{"formula": "gaseous SnF4(CO)", "case": "name: carbonyltetrafluorotin", "xc": "ωB97M-V//ωB97X-D3(BJ)", "Sn 5s contribution to the orbital occupied by the extra electron in the fragmented anion [%]": 43, "F 2p contribution to the orbital occupied by the extra electron in the fragmented anion [%]": 33, "Sn 5p contribution to the orbital occupied by the extra electron in the fragmented anion [%]": 18, "excess-electron MO character beyond the occupied free-atom AO shells in the dissociated anion [%]": 5, "RMS radius of the excess-electron orbital in the fragmented anion [angstrom]": 1.8}
{"formula": "ruthenium complex Ru(cyclo-CH2CHCHCHCHCH)(C6H6) adsorbed on the (10-11) face of Ru", "xc": "r2SCAN+rVV10//rev-vdW-DF2", "remark": "the same calculation in rev-vdW-DF2 missed its lab check", "formation energy referenced to solid Ru and gas-phase CH4 and H2 [eV]": 9.96}
{"formula": "added chlorine atom in amorphous Ti42Si8N50", "case": "in one cell, at the highest saddle of the easiest endless path, with nearby atoms Si 2.08, Ti 2.35, Ti 2.67, Ti 2.73 Å away, without zero-point energy", "xc": "r²SCAN", "remark": "not checked against measurements; the glass itself settled at a saddle, which makes this unsure; for H in metallic glasses such barriers are mostly above the measured ones; a learned potential made the glass", "activation energy for permeation per atom relative to Cl2 gas [eV]": 1.93}
{"formula": "free-standing (111) slab of polar orthorhombic (Pca21) Hf0.5Zr0.5O2 with 2 cation layers", "case": "polar axis c, Hf and Zr in alternate planes, with 4 H2O taken up on each face and 1 × (H⁺ taken off on the positive face and H⁺ added on the negative face) per 45 Å² cell", "xc": "r2SCAN+rVV10", "remark": "not checked against measurements", "surface stress along the 7.14 Å cell edge (tensile positive) [N/m]": 1.04, "surface stress ⊥ 7.14 Å cell edge (+ tensile, − compressive) [N/m]": 0.81, "unsigned shear surface stress along the cell's 7.14 Å side [N/m]": 0.14}
{"formula": "surface reaction SiI(CH3)3_ads → SiI(CH3)2_ads + CH3_ads over Cu(111)", "xc": "harmonic transition-state theory on optB88-vdW//rev-vdW-DF2", "remark": "the same calculation in rev-vdW-DF2 missed its lab check on barriers; an adsorbate has partly split; only an estimate, as no saddle converged", "common logarithm of the rate constant of the back reaction in s⁻¹ per site, at 300 °C and unit coverages": 5.2}
{"formula": "slab model of the tetragonal HfO2 (101) surface (P42/nmc, free-standing, 5 cation layers)", "case": "indexed on a 3.6 × 3.6 × 5.2 Å cell, with 1 HF taken up on each face per 45 Å² cell", "xc": "r2SCAN+rVV10", "remark": "not checked against measurements", "⟨dM–OH⟩ for surface μ_2-OH [angstrom]": 2.22, "average Bader charge on surface OH groups coordinated to 2 metal atoms [e]": -0.69}
{"formula": "amorphous Si3N4 surface with 4.3 NH2 nm⁻² and 4.3 NH nm⁻²", "case": "reaction RuO4 → RuO4* (in which the surface's Si-N bond parts) at a full inhibitor layer of methanesulfonic acid (bound by MeSO3H + NH2* → CH3SO3* + NH3; 3.4 per nm²), less one molecule per cell,, 1.16 nm² cell", "xc": "optB88-vdW//r2SCAN+rVV10", "remark": "not checked against measurements; a structure isn't fully relaxed; from a constrained structure, not a true saddle; its edge-sharing tetrahedra may be unusually reactive; one patch of a glass that a learned potential made; the slab has a lower form", "energy of the transition state with respect to the separated reactants [eV]": 2.82, "activation energy Ea referenced to the adsorbed state [eV]": 3.61, "shift of the transition-state energy by the inhibitor, inhibited less uninhibited surface, each at its best site [eV]": 2.63}
{"formula": "alpha-quartz SiO2", "sg": "P3221", "case": "P on Si's site next to Zr on Si's site, charge +1", "xc": "r²SCAN", "remark": "such values missed their lab check", "initial-state Si 2p BE shift vs. pristine bulk (one atom, 4.3 Å from defect center) [eV]": 0.43, "initial-state Si 2p BE shift vs. pristine bulk (one atom, 4.5 Å from defect center) [eV]": 1.17, "initial-state O 1s BE shift vs. pristine bulk (one atom, 5.0 Å from defect center) [eV]": 0.75}